cubic Na3SbO3 (space group I-43m), nitrogen incorporated on the oxygen sublattice (N_{O}), 1 in every 12 substituted | DFT-PBEsol (remark: doubtful) | largest local magnetic moment (spin contribution) 0.387 Bohr magnetons
rocksalt titanium monocarbide, (001) slab, slab thickness = 8.6 Å | revPBE (remark: doubtful: it includes the strain energy of another functional's geometry) | surface energy 1.49 J/m^2 [observed: TiC (Fm-3m): mean surface energy 1.19 J/m² (polycrystal)]
cubic Cs2GeF6 (cesium hexafluorogermanate) (space group Fm-3m) | DFT-PBE | a-axis length 9.185 angstrom | crystallographic density Dx 3.879 g/cm³ | mean nearest-neighbor separation 2.160 angstrom | closest atom–atom distance 1.841 angstrom [observed: a = 9.021 Å (I1_1), density 4.1 g/cm³ (I1_1)]
rocksalt hafnium monocarbide, tungsten incorporated on the hafnium sublattice (W_{Hf}), doped with 6.25% tungsten | DFT-PBEsol | a-axis length 4.584 angstrom | average distance from the impurity site to the 6 nearest atoms 2.229 angstrom | relative change in volume per atom -1.342 %